DFT results

PBEsol run on triclinic Na2YAgIBr5 in #1 finished: formation energy = -1.51 eV per atom
PBEsol run on Zn4SSe2Te in R3m finished: formation energy = -0.60 eV per atom
r2SCAN run on trigonal Sc3Sb2Te in #164 finished: formation energy = -1.22 eV per atom
SCAN run on rhombohedral LiBeP in #166 finished: formation energy = -0.64 eV per atom
r2SCAN run on Lu2CuAu in Fm-3m finished: formation energy = -0.61 eV per atom
LDA run on triclinic Ag2ZnSiSeS3 in #1 finished: formation energy = -0.54 eV per atom
LDA run on TiCoSi in P4/nmm finished: formation energy = -0.85 eV per atom
LDA run on Rb2AuAgS2 in C2/m (remark: doubtful: it includes the strain energy of another functional's geometry) finished: formation energy = -0.70 eV per atom
PBEsol run on GeSi2 in P3m1 finished: formation energy = 0.01 eV per atom
PET-OMat-S (machine-learned potential) run on tetragonal ordered AlSb0.5As0.5 in #123 finished: formation energy = 0.00 eV per atom
PET-OMat-S (machine-learned potential) run on tetragonal K2RuClBr5 in #107 finished: formation energy = -1.14 eV per atom
HSE06 run on orthorhombic Mo6B3C in #38 finished: formation energy = -0.21 eV per atom
SCAN run on hexagonal W5MoN6 in #189 (remark: doubtful: it includes the strain energy of another functional's geometry) finished: formation energy = -0.11 eV per atom
r2SCAN run on tetragonal SrMgAg5 in #119 finished: formation energy = -0.20 eV per atom
PET-OMat-S (machine-learned potential) run on tetragonal LaRu2Si2B in #123 finished: formation energy = -0.65 eV per atom
rev-vdW-DF2 run on Ta4Rh3Au in I4/mmm (remark: doubtful: it includes the strain energy of another functional's geometry) finished: formation energy = -0.39 eV per atom
r2SCAN run on tetragonal Lu6Pb3O2 in #139 finished: formation energy = -1.49 eV per atom
LDA run on monoclinic Ti3MoAl4 in #5 (remark: doubtful: it includes the strain energy of another functional's geometry) finished: formation energy = -0.29 eV per atom
r²SCAN+rVV10 run on tetragonal Sc5Co4Pt in #123 finished: formation energy = -0.54 eV per atom
PBEsol run on rhombohedral Rb4SnP2 in #166 finished: formation energy = -0.12 eV per atom
PBEsol run on cubic ordered Sc3Sn0.5Si0.5O in #225 finished: formation energy = -1.59 eV per atom
SevenNet-l3i5+D3(BJ) (machine-learned potential) run on SOBr2 in P21/m finished: formation energy = -0.64 eV per atom
r²SCAN+SOC run on orthorhombic TiMoC in #31 finished: formation energy = -0.58 eV per atom
HSE06 run on cubic MgCoSb in #216 finished: formation energy = 0.01 eV per atom
RPA@r²SCAN run on NaLiSnF6 in P312 finished: formation energy = -2.89 eV per atom
r²SCAN+D3(BJ)-ATM run on monoclinic ScSb2S4Br in #12 (remark: doubtful: it includes the strain energy of another functional's geometry) finished: formation energy = -1.06 eV per atom
mBEEF run on ScInO3 in Pna21 finished: formation energy = -2.75 eV per atom
MS-PBEl run on monoclinic ScNbO4 in #12 (remark: doubtful: it includes the strain energy of another functional's geometry) finished: formation energy = -3.08 eV per atom
r²SCAN+D3(BJ) run on CaAg2SiS4 in I222 (remark: doubtful: it includes the strain energy of another functional's geometry) finished: formation energy = -1.01 eV per atom
SG4 run on tetragonal Hf4RhGa in #123 finished: formation energy = -0.50 eV per atom
LDA run on YNiSb in P63/mmc finished: formation energy = -0.90 eV per atom
LDA run on monoclinic LaAuS2 in #12 finished: formation energy = -1.36 eV per atom